{"compound": "Sr2Zn3Al5", "space_group": "P-4m2", "method": "DFT (r2SCAN)", "phonon-limited basal-plane resistivity at 300 K [micro-ohm cm]": 15.22, "phonon contribution to the c-axis resistivity at 300 K [micro-ohm cm]": 31.45, "electron-phonon coupling constant λ": 0.394, "electron mean free path (EMFP) at 300 K [nm]": 9.210}
{"compound": "LaCuAuGe₂", "space_group": "I-4m2, no. 119", "method": "DFT (r2SCAN)", "phonon-limited basal-plane resistivity at 300 K [micro-ohm cm]": 26.49, "phonon contribution to the c-axis resistivity at 300 K [micro-ohm cm]": 27.22, "electron-phonon coupling constant λ": 0.523, "electron mean free path (EMFP) at 300 K [nm]": 7.901}
{"compound": "SrAl2", "space_group": "P4/nmm", "method": "DFT-PBEsol", "phonon-limited basal-plane resistivity at 300 K [micro-ohm cm]": 35.09, "phonon contribution to the c-axis resistivity at 300 K [micro-ohm cm]": 183.6, "electron-phonon coupling constant λ": 0.383, "electron mean free path (EMFP) at 300 K [nm]": 9.369}
{"compound": "RhPd", "space_group": "P3m1, no. 156", "method": "DFT (r2SCAN)", "phonon-limited basal-plane resistivity at 300 K [micro-ohm cm]": 12.37, "phonon contribution to the c-axis resistivity at 300 K [micro-ohm cm]": 18.91, "electron-phonon coupling constant λ": 0.359, "electron mean free path (EMFP) at 300 K [nm]": 5.386}
{"compound": "Hf₂GaSb₃", "space_group": "P-4m2, no. 115", "system": "keeping the Hf₂SnSb₃ lattice", "method": "DFT (r2SCAN)", "phonon-limited basal-plane resistivity at 300 K [micro-ohm cm]": 43.30, "phonon contribution to the c-axis resistivity at 300 K [micro-ohm cm]": 156.3, "electron-phonon coupling constant λ": 0.670, "electron mean free path (EMFP) at 300 K [nm]": 4.211}
{"compound": "Zr₃Cu₂AuAl₃", "space_group": "P-62m, no. 189", "method": "DFT-PBEsol", "remark": "doubtful", "phonon-limited basal-plane resistivity at 300 K [micro-ohm cm]": 126.9, "phonon contribution to the c-axis resistivity at 300 K [micro-ohm cm]": 113.9, "electron-phonon coupling constant λ": 0.409, "electron mean free path (EMFP) at 300 K [nm]": 5.213}
{"compound": "Au3Al", "space_group": "R-3m", "method": "DFT (r2SCAN)", "phonon-limited basal-plane resistivity at 300 K [micro-ohm cm]": 15.00, "phonon contribution to the c-axis resistivity at 300 K [micro-ohm cm]": 18.70, "electron-phonon coupling constant λ": 0.474, "electron mean free path (EMFP) at 300 K [nm]": 10.92}
{"compound": "ordered Hf₂Ga₀.₅Al₀.₅N", "space_group": "P-6m2, no. 187", "system": "keeping the Ti₄GaAlN₂ lattice", "method": "DFT (r2SCAN)", "phonon-limited basal-plane resistivity at 300 K [micro-ohm cm]": 15.41, "phonon contribution to the c-axis resistivity at 300 K [micro-ohm cm]": 23.17, "electron-phonon coupling constant λ": 0.323, "electron mean free path (EMFP) at 300 K [nm]": 9.234}
{"compound": "Zr₂MoIn", "space_group": "P4/mmm, no. 123", "method": "DFT (r2SCAN)", "phonon-limited basal-plane resistivity at 300 K [micro-ohm cm]": 31.06, "phonon contribution to the c-axis resistivity at 300 K [micro-ohm cm]": 53.07, "electron-phonon coupling constant λ": 0.544, "electron mean free path (EMFP) at 300 K [nm]": 5.446}
{"compound": "TiPtAl₅", "space_group": "P4/mmm, no. 123", "method": "DFT (r2SCAN)", "phonon-limited basal-plane resistivity at 300 K [micro-ohm cm]": 20.96, "phonon contribution to the c-axis resistivity at 300 K [micro-ohm cm]": 38.33, "electron-phonon coupling constant λ": 0.414, "electron mean free path (EMFP) at 300 K [nm]": 6.646}
{"compound": "Ba₂SrAg", "space_group": "P4mm, no. 99", "system": "keeping the Ba₂SrZn lattice", "method": "DFT-PBEsol", "phonon-limited basal-plane resistivity at 300 K [micro-ohm cm]": 60.69, "phonon contribution to the c-axis resistivity at 300 K [micro-ohm cm]": 61.66, "electron-phonon coupling constant λ": 0.393, "electron mean free path (EMFP) at 300 K [nm]": 5.440}
{"compound": "ScPtPd₂", "space_group": "P4/mmm, no. 123", "method": "DFT (r2SCAN)", "phonon-limited basal-plane resistivity at 300 K [micro-ohm cm]": 13.20, "phonon contribution to the c-axis resistivity at 300 K [micro-ohm cm]": 9.279, "electron-phonon coupling constant λ": 0.249, "electron mean free path (EMFP) at 300 K [nm]": 13.10}
{"compound": "Sc3RuGa3Ge2", "space_group": "P-62m", "method": "DFT (r2SCAN)", "phonon-limited basal-plane resistivity at 300 K [micro-ohm cm]": 70.80, "phonon contribution to the c-axis resistivity at 300 K [micro-ohm cm]": 36.16, "electron-phonon coupling constant λ": 0.231, "electron mean free path (EMFP) at 300 K [nm]": 7.169}
{"compound": "RbCu4S3", "space_group": "P4/mmm", "system": "on the lattice of KCu4S3", "method": "DFT-PBEsol", "phonon-limited basal-plane resistivity at 300 K [micro-ohm cm]": 40.86, "phonon contribution to the c-axis resistivity at 300 K [micro-ohm cm]": 277.0, "electron-phonon coupling constant λ": 0.225, "electron mean free path (EMFP) at 300 K [nm]": 5.256}
{"compound": "MgPd₅P", "space_group": "P4/mmm, no. 123", "method": "DFT-PBEsol", "phonon-limited basal-plane resistivity at 300 K [micro-ohm cm]": 13.97, "phonon contribution to the c-axis resistivity at 300 K [micro-ohm cm]": 9.385, "electron-phonon coupling constant λ": 0.176, "electron mean free path (EMFP) at 300 K [nm]": 17.06}
{"compound": "Sr₂Rh₃Sn", "space_group": "R-3m, no. 166", "method": "DFT (r2SCAN)", "phonon-limited basal-plane resistivity at 300 K [micro-ohm cm]": 39.13, "phonon contribution to the c-axis resistivity at 300 K [micro-ohm cm]": 25.66, "electron-phonon coupling constant λ": 0.491, "electron mean free path (EMFP) at 300 K [nm]": 6.072}
{"compound": "PdIn2", "space_group": "I4/mcm", "method": "DFT-PBEsol", "phonon-limited basal-plane resistivity at 300 K [micro-ohm cm]": 10.82, "phonon contribution to the c-axis resistivity at 300 K [micro-ohm cm]": 16.77, "electron-phonon coupling constant λ": 0.494, "electron mean free path (EMFP) at 300 K [nm]": 10.61}
{"compound": "ScHfN", "space_group": "P3m1, no. 156", "method": "DFT (r2SCAN)", "phonon-limited basal-plane resistivity at 300 K [micro-ohm cm]": 44.99, "phonon contribution to the c-axis resistivity at 300 K [micro-ohm cm]": 69.28, "electron-phonon coupling constant λ": 0.676, "electron mean free path (EMFP) at 300 K [nm]": 3.424}
{"compound": "Hf₂AlO", "space_group": "P6₃/mmc, no. 194", "system": "keeping the Ti₂AlO lattice", "method": "DFT (r2SCAN)", "phonon-limited basal-plane resistivity at 300 K [micro-ohm cm]": 25.16, "phonon contribution to the c-axis resistivity at 300 K [micro-ohm cm]": 52.64, "electron-phonon coupling constant λ": 0.412, "electron mean free path (EMFP) at 300 K [nm]": 5.793}
{"compound": "ZrNi2Sn", "space_group": "P63/mmc", "system": "on the lattice of ZrNi2Al", "method": "DFT (r2SCAN)", "phonon-limited basal-plane resistivity at 300 K [micro-ohm cm]": 21.39, "phonon contribution to the c-axis resistivity at 300 K [micro-ohm cm]": 71.84, "electron-phonon coupling constant λ": 0.364, "electron mean free path (EMFP) at 300 K [nm]": 6.708}
{"compound": "Nb₃Mo₃Al₂", "space_group": "R32, no. 155", "system": "keeping the W₃Mo₃Al₂ lattice", "method": "DFT (r2SCAN)", "phonon-limited basal-plane resistivity at 300 K [micro-ohm cm]": 84.94, "phonon contribution to the c-axis resistivity at 300 K [micro-ohm cm]": 86.88, "electron-phonon coupling constant λ": 0.791, "electron mean free path (EMFP) at 300 K [nm]": 1.714}
{"compound": "aluminum diboride", "space_group": "P6/mmm, no. 191", "method": "DFT-PBEsol", "phonon-limited basal-plane resistivity at 300 K [micro-ohm cm]": 3.797, "phonon contribution to the c-axis resistivity at 300 K [micro-ohm cm]": 3.271, "electron-phonon coupling constant λ": 0.424, "electron mean free path (EMFP) at 300 K [nm]": 29.10}
{"compound": "rhodium metal", "space_group": "P6₃/mmc, no. 194", "method": "DFT-PBEsol", "phonon-limited basal-plane resistivity at 300 K [micro-ohm cm]": 7.411, "phonon contribution to the c-axis resistivity at 300 K [micro-ohm cm]": 6.685, "electron-phonon coupling constant λ": 0.404, "electron mean free path (EMFP) at 300 K [nm]": 6.212, "measured": "Rh (Fm-3m): resistivity 4.5 μΩ cm (293 K, wrought metal), electron–phonon coupling constant 0.27 (empirical, from tunnelling, Tc and specific heat); Rh (fcc, Fm-3m): resistivity 4.33 μΩ cm (273.15 K, ideal resistivity, impurity part subtracted)"}
{"compound": "TiNbAlC", "space_group": "P-3m1", "method": "DFT-PBEsol", "phonon-limited basal-plane resistivity at 300 K [micro-ohm cm]": 13.94, "phonon contribution to the c-axis resistivity at 300 K [micro-ohm cm]": 131.5, "electron-phonon coupling constant λ": 0.185, "electron mean free path (EMFP) at 300 K [nm]": 12.58, "measured": "TiNbAlC (P63/mmc): resistivity 78 μΩ cm (300 K)"}
{"compound": "CuAu", "space_group": "P-3m1, no. 164", "method": "DFT-PBEsol", "phonon-limited basal-plane resistivity at 300 K [micro-ohm cm]": 3.478, "phonon contribution to the c-axis resistivity at 300 K [micro-ohm cm]": 5.247, "electron-phonon coupling constant λ": 0.233, "electron mean free path (EMFP) at 300 K [nm]": 22.04, "measured": "CuAu (Fm-3m): resistivity 14 μΩ cm (atomically disordered)"}
{"compound": "PdNiGe", "space_group": "P4/nmm, no. 129", "system": "uniaxial [001] strain of +1%", "method": "DFT (r2SCAN)", "phonon-limited basal-plane resistivity at 300 K [micro-ohm cm]": 12.03, "phonon contribution to the c-axis resistivity at 300 K [micro-ohm cm]": 12.53, "electron-phonon coupling constant λ": 0.126, "electron mean free path (EMFP) at 300 K [nm]": 25.34}
{"compound": "CaAg5Si", "space_group": "P4/mmm", "system": "on the lattice of CaPd5Si", "method": "DFT (r2SCAN)", "phonon-limited basal-plane resistivity at 300 K [micro-ohm cm]": 9.405, "phonon contribution to the c-axis resistivity at 300 K [micro-ohm cm]": 11.29, "electron-phonon coupling constant λ": 0.340, "electron mean free path (EMFP) at 300 K [nm]": 11.81}
{"compound": "CaAuAl", "space_group": "P-62m, no. 189", "system": "keeping the CaCuAl lattice", "method": "DFT-PBEsol", "phonon-limited basal-plane resistivity at 300 K [micro-ohm cm]": 19.20, "phonon contribution to the c-axis resistivity at 300 K [micro-ohm cm]": 17.34, "electron-phonon coupling constant λ": 0.327, "electron mean free path (EMFP) at 300 K [nm]": 8.619}
{"compound": "YCuSn", "space_group": "P4/nmm, no. 129", "method": "DFT (r2SCAN)", "phonon-limited basal-plane resistivity at 300 K [micro-ohm cm]": 26.80, "phonon contribution to the c-axis resistivity at 300 K [micro-ohm cm]": 40.05, "electron-phonon coupling constant λ": 0.239, "electron mean free path (EMFP) at 300 K [nm]": 9.778}
{"compound": "Ti₃B₂", "space_group": "P4/mbm, no. 127", "method": "DFT-PBEsol", "phonon-limited basal-plane resistivity at 300 K [micro-ohm cm]": 41.40, "phonon contribution to the c-axis resistivity at 300 K [micro-ohm cm]": 47.08, "electron-phonon coupling constant λ": 0.696, "electron mean free path (EMFP) at 300 K [nm]": 2.168}
{"compound": "RhPt₂Al₄", "space_group": "R-3m, no. 166", "method": "DFT (r2SCAN)", "phonon-limited basal-plane resistivity at 300 K [micro-ohm cm]": 3.709, "phonon contribution to the c-axis resistivity at 300 K [micro-ohm cm]": 8.229, "electron-phonon coupling constant λ": 0.103, "electron mean free path (EMFP) at 300 K [nm]": 51.64}
{"compound": "Pd₂Au₂Zn", "space_group": "I4/mmm, no. 139", "method": "DFT (r2SCAN)", "phonon-limited basal-plane resistivity at 300 K [micro-ohm cm]": 3.068, "phonon contribution to the c-axis resistivity at 300 K [micro-ohm cm]": 3.503, "electron-phonon coupling constant λ": 0.140, "electron mean free path (EMFP) at 300 K [nm]": 37.63}